At the RPBE on rescaled PBEsol geometries level, a free-standing (0001) nanofilm (thickness 1.19 nm) of hexagonal Co in P6_3/mmc, no. 194 (6-atomic-layer slab, ordered N adsorption on the top side at a coverage of 9.6 × 10¹⁴ atoms/cm², conduction along [11-20] at 300 K) (remark: not checked against measurements; for the clean film: a lower magnetic state may have been missed) shows a fraction of the adsorbate-free film's ballistic conductance along the same lattice direction of 0.778.